Calculated properties

Formula; Case; Theory; Remark; Relative energy of the initial state (zero: separated neutral site and H2 gas molecule) [eV]; Energy of the reaction-path end point relative to the neutral site and H2 at infinite separation [eV]
an O vacancy near the interface of SiO2 on the polar faces of 4H-SiC; 1.2 Å into the amorphous SiO2 from interface 2, the C face, (000-1), of 4H-SiC against SiO2, total charge 0, reaction: among the atoms of Si-Si + H2, a step that breaks H-H and forms Si-H and Si-H; HSE06; "one path at one site in one model; not checked against measurements"; 0.01; -2.03